Computed values

With RPBE at r2SCAN's lattice, we obtain for the P-P pair (P_Te–P_Te) in zinc-blende CdTe (F-43m) (charge +2, C1 symmetry, local vibrational mode: the highest of 7 found about its light atoms, shared by the defect's P and P) a vibrational wavenumber in the harmonic approximation using a cell with 64 sites and a single k point of 425 cm^-1.
Calculations on Ga replacing N (Ga_N) in MoN (Pnma) (rich limits from the elemental reference phases or the onset of spontaneous vacancy formation, neglecting secondary compound phases) with RPBE on r2SCAN geometries (remark: not checked against measurements; the perfect host can distort, which makes this less sure) yield a dissolution energy of Ga from bulk Ga (Mo-rich) of 4.26 eV and a dissolution energy of Ga from bulk Ga (N-rich) of 4.70 eV.
Calculations on Au diffusing by the vacancy mechanism in Al3Ru2 (I4/mmm) (substitutional on the Ru site, paired with V_Ru) with RPBE on r2SCAN geometries (remark: not checked against measurements; an upper bound; activation energies built on it missed their lab check) yield an Em in the (001) plane of 3.17 eV, an upper bound on the migration barrier for three-dimensional diffusion of 6.27 eV and a peak energy of the highest impurity–vacancy exchange step, measured from the most strongly bound impurity–vacancy pair of 2.22 eV.
With ωB97M-V/SMD//B3LYP-D4, we obtain for the fourth intermediate in the aqueous cleavage of the Si-N bond of Si(NH2)3-NH2 (a cluster model of silicon nitride) by H3PO4 (4 further explicit waters, etchant at 1 mol/L, associative path; at this point: adduct) a Wiberg bond order between the central Si and the leaving N of 0.44, a central Si atomic charge (IAO) of 1.73 e and an IAO charge q(N) of the leaving atom of -0.76 e.
With PBEsol + Landauer transport, we obtain for O at the Σ3 (112)[1-10] symmetric tilt grain boundary in fcc Al (interstitial, 5.12 solute atoms per nm²) (remark: the same calculation in r2SCAN missed its lab check on pure metals' clean boundaries; the solute changed the boundary's structure; may not be converged) an added area-specific resistance vs. the undoped boundary of 0.237 fΩ m², a specific resistance of 0.533 fΩ m², a mean electron reflection probability of 44.3 % and a conductance per area from the Landauer formula of 0.8325 ×10¹⁵ S/m².
Calculations on an O atom (neighbours In at 2.00 Å (which has 5 O), In at 2.02 Å (5 O), In at 2.07 Å (6 O)) in amorphous In-Ga-Zn oxide (In:Ga:Zn = 3:1:1) (defect-free, quenched sample 7, 1 eV broadening, energy scale calibrated to ZnO's measured peak) with LAK with a full core hole on r2SCAN geometries (remark: such values missed their lab check; a learned potential made the glass) yield an O K-edge absorption threshold (taken at a cross-section of 0.25 Mb) of 531.26 eV, an E_centroid (O K-edge XAS, 528–548 eV) of 538.68 eV, a 1st peak energy in O K-XANES (of 3 peaks) of 533.1 eV, an energy position of oxygen K-edge XANES peak 2 of 3 of 539.7 eV and a hν at O K-edge XAS peak 3 of 3 of 542.7 eV.
With r2SCAN+rVV10//rev-vdW-DF2, we obtain for SiH3N(CH3)2 on Ni/Si-terminated NiSi(111) with 1.9 Me-amd nm⁻² preadsorbed (1.54 nm² cell, Me-amd: N,N'-dimethylacetamidinate) (remark: the search may have missed a lower arrangement of the layer; a rough estimate, and no saddle) a ΔE_pen of the molecule through the layer, relative to the free gas-phase molecule of 0.25 eV.
Calculations on the reaction O-H* + VO(OiPr)3 → O-VO(OiPr)2* + iPrOH (first ligand exchange) on hydroxylated monoclinic HfO2(-111), with 2.3 terminal OH and 2.3 bridging OH per nm² (1.31 nm² cell) with r2SCAN+rVV10 (remark: not checked against measurements; includes a rearrangement after desorption) yield a product desorption energy of -0.20 eV.
Calculations on the reaction Si-O + HCl → Si-Cl + H-O of one molecule with one Si-O bond in glassy SiO_x at x = 1.75 (Si40O70 structural model) (attack at the Si of one SiO4 unit, 1.63 Å bond taken as typical, leaving O shared by 2 Si with a bridging angle of 137°) with rev-vdW-DF2 on r2SCAN+rVV10 geometries (remark: not checked against measurements; the glass is a bond-switching model) yield an E(pre-reaction complex) − E(empty glass) − E(free molecule) of -0.17 eV.
Calculations on rutile TiO2 with 1 Ti replaced by B and 1 by Ta in a supercell of 16 formula units (space group P1, lowest-energy configuration sampled, fully relaxed at zero pressure, a ≤ b in the parent rutile frame) with PBEsol (remark: the same calculation in PBEsol on the r2SCAN+rVV10 structure missed its lab check; the rutile cell can't hold a distortion that may lower it) yield a clamped-ion permittivity ε∞,a of 6.64, an ε^∞_bb of 6.72 and a c-axis electronic dielectric constant of 7.84.
Calculations on an O atom (bonded to 3 In at 2.03 to 2.08 Å) in amorphous In-Ga-Zn-O (In:Ga:Zn = 2:1:3) (quenched sample no. 4, free of defects) with r²SCAN (remark: such values missed their lab check; a learned potential made the glass) yield a NQCC C_Q for ¹⁷O of 4.64 MHz and an electric-field-gradient (EFG) asymmetry η of 0.23.
Calculations on the reaction MoH2(EtCp)2* → MoH2(cyclo[C(CH2CH2)CHCHCHCH])(EtCp)* + H* on Mo(110) precovered with 1.7 (EtCp) per nm² (1.75 nm² cell) with harmonic transition-state theory on RPBE//rev-vdW-DF2 (remark: an adsorbate's ring lies on the surface, and has nearly left its metal; may be too fast, as any rise to the separated fragments isn't counted) yield a log10 k_fwd (s⁻¹) at 200 °C of -4.4, a log10 k_fwd (s⁻¹) at 300 °C of -1.6 and a log10 k_fwd (s⁻¹) at 400 °C of 0.5.
Calculations on dissolved Cu in AlSc (Pm-3m) (rich limits from the elemental reference phases or the onset of spontaneous vacancy formation, neglecting secondary compound phases) with PBEsol on r2SCAN geometries (remark: the same calculation in r2SCAN missed its lab check; may not be converged with the cell's size; this route is in doubt) yield a Sc-rich equilibrium activation enthalpy of diffusion via V_Sc, with its most stable site as the zero of energy of 4.21 eV and an equilibrium activation energy Q for diffusion via Sc vacancies in the Al-rich limit, measured from its lowest-energy site of 1.94 eV.
With HISS, we obtain for interstitial carbon near the 4H-SiC(11-20)/SiO2 interface (1.3 Å into the amorphous SiO2 from interface 2, bonded to 1 C + 1 H + 1 O + 1 Si at charge +2, bonded to 1 O + 2 Si at charge -2) (remark: one site in one model; shallow levels aren't counted; the defect moves or rebonds away from this site) a favored charge state with the Fermi energy at the 4H-SiC VBM of 2 e and a thermodynamically stable charge state with the Fermi level at the 4H-SiC CBM of 0.00 e.
Calculations on the (111) surface of CoSi2, terminated by a Si-Co-Si trilayer and initially bare, after adsorbing 12.8 O per square nanometre (simulation cell with a 1.10 nm² cross-section parallel to the surface) with r2SCAN+rVV10 (remark: a rebuilt layer, which a real surface needn't reach) yield a Bader charge before modification (mean), lifted surface Si bonded to 4 added O of 0.41 e and a mean Bader charge on the modified surface, lifted Si bonded to 4 added O of 3.34 e.
Calculations on one impact of a neutral 15 eV Ar atom on MgO(100) surface without adsorbates (perpendicular impact 0.1 Å from the topmost atom (O), trajectory 0.09 Å from O at the top and 0.10 Å from Mg at −2.1 Å relative to the top, substrate T = 0 K, depth referenced to the highest host atom, negative values above it) with r2SCAN molecular dynamics (remark: the total energy wasn't well conserved; one trajectory, not a mean) yield a kinetic energy carried by the projectile 76.3 fs into the trajectory of 2.45 eV, a kinetic energy carried by the projectile 94.1 fs into the trajectory of 3.25 eV, a kinetic energy carried by the projectile 109.1 fs into the trajectory of 3.68 eV, a kinetic energy carried by the projectile 124.1 fs into the trajectory of 3.79 eV and a kinetic energy carried by the projectile 139.1 fs into the trajectory of 3.77 eV.
With RPBE on rescaled r2SCAN geometries, we obtain for O trapped at a vacancy of Si in NbSi2 (P6222) (remark: not checked against measurements) a common logarithm of the vacancy content per matrix atom that puts half of the O in O–vacancy complexes at 100 °C of -22.9, a common logarithm of the vacancy content per matrix atom that puts half of the O in O–vacancy complexes at 400 °C of -13.0 and a common logarithm of the vacancy content per matrix atom that puts half of the O in O–vacancy complexes at 800 °C of -8.4.
With r²SCAN, we obtain for Ag at the Ru/TiN coincidence phase boundary, (0001) plane of Ru against the Ti-terminated (111) plane of TiN (Ru replaced by a solute atom 1.2 Å from the interface, coverage one solute per 1.01 nm², 16 and 13 surface cells matched, relative rotation 13.9°, TiN strained 0.3% and 0.3%) (remark: not checked against measurements; an idealized interface, with no sites tried inside the TiN) a segregation energy relative to a substitutional site in bulk Ru (negative = favorable segregation) of -0.67 eV.
With r²SCAN, we obtain for interstitial As (As_i) diffusion in rhombohedral AlLaO3 (path: the lowest for long-range travel, charge +3) (remark: rough, as the host's stress is far from linear; an unconfirmed saddle; a doubtful electronic state; it may have changed its form; not checked against measurements) a diffusion barrier for the most favourable orientation under uniaxial [100] loading, strain +1% of 1.156 eV.
With r2SCAN+rVV10//rev-vdW-DF2, we obtain for CH3C(CH)OH* dissociating to CH3C(CH)O* + H* on Al/Cu-terminated η2-CuAl(001) (b < c < a) (remark: the same calculation in rev-vdW-DF2 missed its lab check) an activation energy from the adsorbed reactant of 0.55 eV.
With harmonic transition-state theory on optB88-vdW//rev-vdW-DF2, we obtain for SiHF* → SiF* + H* on Si-terminated HfSi(210) (b < c < a) (remark: the same calculation in rev-vdW-DF2 missed its lab check on barriers) a log10 k_fwd (s⁻¹) at 200 °C of 7.7, a log10 k_fwd (s⁻¹) at 300 °C of 8.7, a log10 k_fwd (s⁻¹) at 400 °C of 9.4 and a log10(k_rev/s⁻¹) at 300 °C, per site at unit coverages of 11.1.
Calculations on an O atom (bonded to 2 In and 2 Ga; 3.28 Å from the defect) at an O vacancy (charge +2; the missing O was bonded to 3 Ga; nearest metals Ga at 1.9 Å, Ga at 1.9 Å, Ga at 2.0 Å, Ga at 3.5 Å and Ga at 3.6 Å) in amorphous indium-gallium oxide (1:5 In:Ga) with r²SCAN (remark: such values missed their lab check; a learned potential made the glass) yield a NQCC C_Q for ¹⁷O of 1.19 MHz and an electric-field-gradient (EFG) asymmetry η of 0.73.
Calculations on F⁻-assisted H2O2 oxidation of the Si–H bond in Si(SiH3)2F-H in water (Si cluster model) (stepwise oxidation by 1 molar preassociated etchant with 3 added explicit waters) with ωB97M-V/SMD//B3LYP-D4 (remark: this method missed its lab check) yield a G_rel of the reactant complex (RC) at 25 °C, with the infinitely separated reactants set to zero of 15.0 kJ/mol, a ΔGIM relative to the sum of the isolated reactants (adduct intermediate, T = 25 °C) of 15.3 kJ/mol, a relative Gibbs energy of TS2 at 25 °C (forming H-O, breaking Si-H and O-O, transferring H, separated reactants = 0) of 79.3 kJ/mol and a ΔG of the product complex vs. separated reactants (25 °C) of -445.6 kJ/mol.
Calculations on C diffusion along the coincidence interface of Cu(111) with bcc Ta(110) (14:10 surface unit cells, twist angle 10.2°, in-plane strain in Ta of 3.1% and -2.7%) with r²SCAN (remark: this method missed its lab check; an idealized interface; may depend on the cell's width; the defect probably lies lower away from the interface) yield a ΔE(C_i) relative to the most stable C state there of 0.00 eV.
Calculations on the Te-vacancy pair (Te_As–Vac_Ga) in zinc-blende GaAs (charge -1, spin 1/2, about Cs symmetry, nucleus: As with 3 Ga at 2.45 Å, with the most spin) with r2SCAN on HSE06 geometries (remark: sensitive to the k-mesh; the isotropic part lacks core polarization; in a test radical the isotropic part was over 25% off the all-electron value) yield an isotropic hyperfine coupling to arsenic-75 of 315 MHz and a ⁷⁵As anisotropic hyperfine constant b (A∥ = a + 2b) of 138 MHz.
Calculations on the gas-phase dissociation V(NtBu)I3⁺ → VI3 + NtBu⁺ (rearranged) with ωB97M-V//ωB97X-D3(BJ) (remark: not checked against measurements; the double hybrid and the other functionals disagree) yield a ΔE_diss(0 K) of 0.83 eV.
Calculations on a Ga atom (neighbours O at 1.79, 1.80, 1.89 and 1.91 Å; nearest metal In at 2.80 Å; 2.71 Å from the defect) at an O vacancy (charge +2; the missing O was bonded to 3 Ga; nearest metals Ga at 2.4 Å, Ga at 2.7 Å, Ga at 2.9 Å, Ga at 3.3 Å and Ga at 3.5 Å) in amorphous In-Ga-Zn-O (In:Ga:Zn = 1:4:1) with HSE06 on r2SCAN geometries (remark: such values missed their lab check; a learned potential made the glass) yield a ⁷¹Ga C_Q of -24.6 MHz and an electric-field-gradient (EFG) asymmetry η of 0.44.
With PBEsol ΔSCF on r2SCAN+rVV10 geometries, we obtain for a C atom (in CO2; bonded to 2 O, and to Si of the surface) of reacted CO2 (inserted into a surface Si-Si bond) on Si(100)-(2×1), with one F on each dimer atom (coverage 0.85 per nm²) (remark: not checked against measurements; other products may be lower; less sure, as electrons probably drifted into a level that the hole pulls down) a C 1s binding energy shift relative to C bonded to 2 O in gas-phase CO2 of -3.86 eV.
With r2SCAN+rVV10, we obtain for F at an S vacancy near the interface of hexagonal BN with monolayer MoS2 (z = 1.5 Å into the MoS2 monolayer, with z = 0 at interface 1) (remark: one site in one model; one charge is only metastable; includes a wider rearrangement of the stack; the same calculation in HSE06 missed its lab check) a CTL (0/-1) referenced to the VBM of single-layer MoS2 of 1.81 eV.
With rev-vdW-DF2, we obtain for an ordered monolayer of the alcohol C12H26O (R-OH → RO* + H*, R = dodecyl, H* on a surface anion) on bare SnO2(110) in the rutile structure (4.66 molecules/nm², 2 per cell) (remark: not checked against measurements; sensitive to the slab's thickness; protons moved, so the layer isn't quite the equation's product) a SAM formation energy per molecule vs the unfunctionalized surface and gas-phase precursor (negative if exothermic) of -2.26 eV and a monolayer formation energy per unit area from the uncoated surface and the gas (negative if favourable) of -10.5 eV/nm².
With r²SCAN, we obtain for an O atom (bonded to 3 Ga and 1 Zn; to 3 Ga without the defect; 2.64 Å from the defect) at an O vacancy holding two H (charge +2; as one H on metal and a hydroxyl; the missing O was bonded to 2 Ga and 1 Zn; nearest metals Zn at 1.7 Å, Ga at 1.8 Å, Ga at 3.0 Å, Ga at 3.1 Å and Ga at 3.6 Å) in amorphous gallium-zinc oxide (1:1 Ga:Zn) (remark: such values missed their lab check; a learned potential made the glass; includes a lasting rearrangement of the glass) a NQCC C_Q for ¹⁷O of 2.82 MHz and an electric-field-gradient (EFG) asymmetry η of 0.10.
Calculations on c-Ge (Fd-3m) at a substitutional Mg doping level of 3.4×10²⁰ cm⁻³ (atomic fraction 0.781%) (non-SOC calculation, ordered array of neutral impurities, host at its undoped r2SCAN lattice constants, conduction band edge defined at L) with LAK on r2SCAN geometries (remark: not checked against measurements) yield a calculated forbidden energy gap of the dopant-free host of 0.754 eV.